Simulation summary

Formula & Symmetry & Method & Remark & Result \\
\hline
monoclinic AgMnO$_{7}$P$_{2}$ & P2$_{1}$/c, monoclinic & HSE06 hybrid DFT & - & highest Mn on-site moment magnitude within atom-centered spheres 3.36 Bohr magnetons \\
trigonal AgBiCl$_{6}$Pb & P$\bar{3}$1c, trigonal & r²SCAN+rVV10 & - & energy separation ΔE to the next valence band 0.04 eV \\
rhombohedral Ni$_{2}$O$_{6}$ScTa & R3, rhombohedral & r²SCAN+U & - & mean Bader atomic volume of nickel 9.0 Å³; mean Bader atomic volume of scandium 8.4 Å³; mean Bader atomic volume of tantalum 9.0 Å³; mean Bader atomic volume of oxygen 12.2 Å³ \\
monoclinic As$_{2}$Sb & C2/m, monoclinic & r²SCAN+rVV10 & - & C$_{abs}$/V of a small sphere in water (400–700 nm) 8.6 μm²/μm³; C$_{abs}$/V of a small sphere in water (700–1350 nm) 3.3 μm²/μm³ \\
tetragonal CuPdTi$_{2}$ & P4/mmm, tetragonal & r2SCAN meta-GGA & - & ΔH$_{f}$ -0.30 eV atom⁻¹ \\
monoclinic manganese iron cyclotetraphosphate & C2/c, monoclinic & r²SCAN+U & - & electric field gradient V$_{zz}$ at Mn 1.95 ×10²¹ V/m²; Mn-site field-gradient asymmetry parameter 0.60; Mn quadrupolar coupling magnitude 15.6 MHz; Mn NQR frequency ν$_{NQR}$ (highest line) 4.41 MHz; electric field gradient V$_{zz}$ at Fe 16.8 ×10²¹ V/m²; Fe-site field-gradient asymmetry parameter 0.10 \\
rhombohedral CsN$_{2}$Pa & R$\bar{3}$m, rhombohedral & r2SCAN meta-GGA & - & r2SCAN band gap without spin-orbit coupling 1.61 eV \\
orthorhombic Al$_{9}$Ca$_{2}$Rh$_{3}$ & Cmcm, orthorhombic & r2SCAN meta-GGA & - & unscreened Drude plasma frequency ħω_p 3.42 eV; lowest of the three principal unscreened plasma energies 2.41 eV; energy of the lowest-lying plasmon 16.16 eV; solar energy absorption of an opaque layer 46 %; daylight transmission at 10 nm thickness 31 %; spectral extent of optical hyperbolicity 0.00 eV \\
monoclinic Co$_{3}$Li$_{4}$MgO$_{8}$ & C2/m, monoclinic & r²SCAN+U & - & magnetization M 0.00 μ_B/atom \\
rubidium lithium thallium chloride Rb$_3$LiTl$_4$Cl$_8$ & C2/m & r²SCAN+rVV10 & - & Rb 4p orbital occupancy per atom 6.0; VBM-referenced center of mass of the occupied Rb 4p partial DOS -9.12 eV; Tl 6s orbital occupancy per atom 1.9; VBM-referenced center of mass of the occupied Tl 6s partial DOS -3.16 eV; Tl 6p orbital occupancy per atom 0.7; Cl 3p orbital occupancy per atom 5.6 \\
tetragonal CaMg$_{4}$Si$_{3}$ & P4/mmm, tetragonal & r2SCAN meta-GGA & - & mean Bader atomic volume of calcium 15.6 Å³; mean Bader atomic volume of magnesium 7.0 Å³; mean Bader atomic volume of silicon 42.4 Å³ \\
monoclinic Au$_{3}$Pt$_{2}$Zn$_{4}$ & C2/m, monoclinic & r2SCAN meta-GGA & - & C$_{abs}$/V of a small sphere in water (400–700 nm) 24 μm²/μm³; C$_{abs}$/V of a small sphere in water (700–1350 nm) 3.7 μm²/μm³ \\
Pd5AlTe & P4/mmm & r2SCAN meta-GGA & - & real part of the dielectric function at 633 nm -13; optical dielectric constant (imaginary part, 633 nm) 24 \\
rhombohedral InLi$_{2}$NpO$_{6}$ & R3, rhombohedral & HSE06 hybrid DFT & - & calculated E$_{gap}$ 2.84 eV \\
orthorhombic Al$_{5}$Au$_{7}$Y & Imm2, orthorhombic & r2SCAN meta-GGA & - & interband imaginary permittivity ε″ at 3 eV 12; interband imaginary permittivity ε″ at 5 eV 5.9 \\
hexagonal Al$_{2}$Cu$_{3}$Zr & P6/mmm, hexagonal & r2SCAN meta-GGA & - & B$_{0}$ 134 GPa \\
orthorhombic BaCuSTe$_{2}$Y & Cmcm, orthorhombic & r²SCAN+rVV10 shifted to the HSE06 gap & - & refractive index n$_{a}$ at 589 nm 3.10; refractive index along the b axis at 589 nm 3.17; refractive index at 589 nm for light polarized along c 2.98 \\
rhombohedral CGaZr$_{2}$ & R$\bar{3}$m, rhombohedral & r2SCAN meta-GGA & - & C11 285 GPa; C12 68.3 GPa; C13 73.4 GPa; C33 214 GPa; C44 82.1 GPa; C14 37.5 GPa \\
MnNi6Al & P4/mmm & r2SCAN meta-GGA & - & CIELAB lightness L* 84; CIE a* -3; CIELAB b* 5; CIELAB chroma 5 \\
PdSe2 & C2/m & r2SCAN meta-GGA & - & Bader partial charge averaged over Pd sites 0.23 e; Bader partial charge averaged over Se sites -0.12 e \\
triclinic AgBrI & P$\bar{1}$, triclinic & r²SCAN+rVV10 & - & shortest Ag–Br bond length 2.75 Å; shortest I–I distance 2.78 Å \\
orthorhombic CuPbS$_{3}$Y & Pnma, orthorhombic & r2SCAN meta-GGA & - & bulk/shear modulus ratio 1.93; longitudinal speed of sound 4.16 km/s; speed of sound (transverse waves) 2.30 km/s; mean sound speed 2.57 km/s; Debye characteristic temperature 273 K; minimum lattice thermal conductivity 0.63 W/m-K \\
AgIn4Sn4 & I-42m & r2SCAN meta-GGA & - & Bader partial charge averaged over Ag sites -0.48 e; Bader partial charge averaged over In sites 0.20 e; Bader partial charge averaged over Sn sites -0.08 e \\
monoclinic Nd(NO$_{3}$)(SO$_{4}$)·3H$_{2}$O & P2$_{1}$/m, monoclinic & r²SCAN+rVV10 & - & mean Bader atomic volume of nitrogen 5.6 Å³; mean Bader atomic volume of hydrogen 1.8 Å³; mean Bader atomic volume of neodymium 15.5 Å³; mean Bader atomic volume of sulfur 3.5 Å³; mean Bader atomic volume of oxygen 15.3 Å³ \\
Ag3SnBr2F6 & C2/m & r2SCAN meta-GGA & - & magnetization M 0.07 μ_B/atom \\
monoclinic Al$_{3}$La$_{2}$Rh$_{2}$ & C2/m, monoclinic & r2SCAN meta-GGA & metallic, and in good metals electrons carry most of the heat & bulk/shear modulus ratio 2.51; longitudinal speed of sound 4.65 km/s; speed of sound (transverse waves) 2.37 km/s; mean sound speed 2.66 km/s; Debye characteristic temperature 287 K; minimum lattice thermal conductivity 0.69 W/m-K \\
orthorhombic Bi$_{2}$OS$_{2}$ & Ibam, orthorhombic & r²SCAN shifted to the HSE06 gap + SOC & - & long-wavelength index of refraction 3.55; high-frequency relative permittivity 12.6; refractive index at 589 nm 4.75; birefringence in the long-wavelength limit 0.770; optical anisotropy Δn (589 nm) 1.646; threshold energy for direct absorption of 1 per micrometer 1.74 eV \\
hexagonal Al$_{3}$CrGe$_{2}$Y$_{3}$ & P$\bar{6}$2m, hexagonal & r2SCAN meta-GGA & - & mean Bader atomic volume of yttrium 16.1 Å³; mean Bader atomic volume of chromium 20.6 Å³; mean Bader atomic volume of aluminum 16.9 Å³; mean Bader atomic volume of germanium 30.3 Å³ \\
monoclinic Cl$_{4}$K$_{2}$RbTl & P2/m, monoclinic & r²SCAN+rVV10 & - & electron effective mass along b 0.54 mₑ; electron m* at 6° relative to the a–b plane normal 0.73 mₑ; electron effective mass along a direction 6° from [100] 1.1 mₑ \\
thiospinel Co$_{2}$MnS$_{4}$ & - & r²SCAN shifted to the HSE06 gap & - & long-wavelength index of refraction 3.26; high-frequency relative permittivity 10.6; refractive index at 589 nm 3.96; threshold energy for direct absorption of 1 per micrometer 2.30 eV; calculated absorption onset energy minus bandgap 0.50 eV; threshold energy for direct absorption of 10 per micrometer 2.35 eV \\
tetragonal Ir$_{4}$P$_{3}$TiY$_{2}$ & P$\bar{4}$m2, tetragonal & r2SCAN meta-GGA & - & ΔH$_{f}$ -1.13 eV atom⁻¹ \\
tetragonal Mn$_{5}$Ti$_{4}$V & P4/mmm, tetragonal & r2SCAN meta-GGA & - & shear modulus 55.8 GPa; Young's modulus of elasticity 138 GPa; Poisson's ratio 0.24; crystallographic density D$_{x}$ 6.27 g/cc; bulk modulus 87.6 GPa; universal anisotropic index 0.51 \\